Crystal, System, Theory, Remark, CQ(⁷⁵As) [MHz], net spin within the atom's Voronoi cell [electrons]
gallium arsenide, "complex formed by zinc substituting for gallium and a missing arsenic atom, charge -1, spin 1/2, about Cs symmetry, nucleus: As with 4 Ga at 2.45 to 2.49 Å, 2.49 Å from the atom with the most spin", PBEsol on HSE06 geometries, this charge is never the stable one, 25.4, 0.051
gallium nitride, "complex formed by arsenic substituting for nitrogen and manganese substituting for gallium, charge -1, spin 5/2, about C3v symmetry, nucleus: As with 3 Ga at 2.25 Å and 1 Mn at 2.35 Å, part of the defect, 2.35 Å from the atom with the most spin", PBEsol on HSE06 geometries, -, -32.1, 0.078